DFT results

Formula & System & Method & Remark & Result \\
\hline
surface reaction NO(ads) → N(ads) + O(ads) on Ir(111) & - & rev-vdW-DF2 & this method missed its lab check & activation energy (E$_a$) relative to the adsorbed reactant state 1.24 eV \\
CHCHCHCCH(ads) → CHCHCH(ads) + CHC(ads) on IrSi(011) with Si termination, axes b < a < c & - & optB88-vdW//rev-vdW-DF2 & the same calculation in rev-vdW-DF2 missed its lab check & activation energy (E$_a$) relative to the adsorbed reactant state 1.32 eV \\
dissociation of adsorbed SiHCl into adsorbed SiH and an adsorbed Cl atom on Ni-terminated δ-Ni$_2$Si(100) (axes b < a < c) & - & optB88-vdW//rev-vdW-DF2 & the same calculation in rev-vdW-DF2 missed its lab check & activation energy (E$_a$) relative to the adsorbed reactant state 0.24 eV \\
CHNH$_2$* → CNH$_2$* + H* on the Si-terminated tetragonal MoSi$_2$(112) surface & - & RPBE//rev-vdW-DF2 & the surface itself rearranges & activation energy (E$_a$) relative to the adsorbed reactant state 0.96 eV \\
the reaction Ru(cymene)(chd)* → Ru(cyclo[CH2CHCHCHCHCH])(cymene)* + H* on Ru(0001) precovered with 10.1 H per nm² & 1.59 nm² cell, chd: 1,3-cyclohexadiene, cymene: p-cymene & RPBE//rev-vdW-DF2 & the search may have missed a lower arrangement of the layer; the reactant is unbound in this method, so this means little & activation energy (E$_a$) relative to the adsorbed reactant state 0.00 eV \\
the reaction AlH(CH3)I* → AlHI* + CH3* on Al-terminated Al3Ti(110) & - & r²SCAN+rVV10//rev-vdW-DF2 & the same calculation in rev-vdW-DF2 missed its lab check; the top lies below the separated reactants or products & activation energy (E$_a$) relative to the adsorbed reactant state 0.42 eV; transition-state energy referenced to the vapour-phase reactant -1.69 eV \\
reaction Mo(C6H6)2* → Mo(cyclo[CCHCHCHCHCH])(C6H6)* + H* on Mo(110) precovered with 11.4 O per nm² & 1.75 nm² cell & RPBE//rev-vdW-DF2 & includes a transfer of charge that depends on the cell, and is probably overstated; the layer has a lower arrangement that the search missed; the barrier may be too high, as the path starts above the reactants' lowest state; the layer rearranges into a higher form than its reference, and a lower one may exist & activation energy (E$_a$) relative to the adsorbed reactant state 2.17 eV \\
the reaction cyclo[CCCHCHCHCH]* → cyclo[CCCCHCHCH]* + H* on Al-terminated RuAl(100) & - & r²SCAN+rVV10//rev-vdW-DF2 & the same calculation in rev-vdW-DF2 missed its lab check & activation energy (E$_a$) relative to the adsorbed reactant state 1.48 eV \\